First-principles data

SiH₃Br on Mo(110) by rev-vdW-DF2 (remark: some starts fell apart, so it may be short-lived) -> d(Si_ads–Mo_surf), shortest 2.50 Å, d(H_ads–Mo_surf), shortest 1.82 Å, length of the longest Si-H bond within the adsorbed species 1.76 Å, silicon–bromine bond length in the adsorbate 2.24 Å
SiH₂F* on Si-terminated Mo₅Si₃(110) by rev-vdW-DF2 -> d(Si_ads–Mo_surf), shortest 2.45 Å, d(H_ads–Mo_surf), shortest 1.82 Å, fluorine–silicon bond length in the adsorbate 1.63 Å, length of the longest Si-H bond within the adsorbed species 1.64 Å
SiH₃SiHSiH₃ adsorbed on the silicon-terminated (112) face of tetragonal MoSi₂ already covered with 19.4 molybdenum atoms per square nanometer, supercell area of 1.24 nm² by rev-vdW-DF2 (remark: the surface itself rearranges; a bond is so stretched that an adsorbate may be little more than its pieces; the layer rearranges into a lower form than its reference; an adsorbed state may be short-lived) -> d(Si_ads–Mo_surf), shortest 2.45 Å, d(H_ads–Mo_surf), shortest 1.76 Å, length of the longest Si-H bond within the adsorbed species 1.75 Å, longest intra-adsorbate Si-Si bond length 2.92 Å